formula & case & theory & remark & final-state partial charge on C from Bader analysis, including the charge of the core hole [e] & extra electrons in the adsorbate's Bader volumes with the core hole relative to the ground state (overestimate of charge transfer) \\
\hline
monoclinic HfO2(-111) hydroxylated to 2.3 bridged and 2.3 terminal OH groups/nm² & C atom (in COS; bonded to O and S, and to O of the surface) of reacted COS (turned into CHO2S (with OH from the slab, on Hf)), coverage 0.76 per nm² & r2SCAN on r2SCAN+rVV10 geometries & other products may be lower; less sure, as electrons probably drifted into a level that the hole pulls down & 0.26 & 0.84 \\